GeAlAsSe (P4/mmm, tetragonal) by PET-OMat-S (machine-learned potential) → E_form -0.19 eV per atom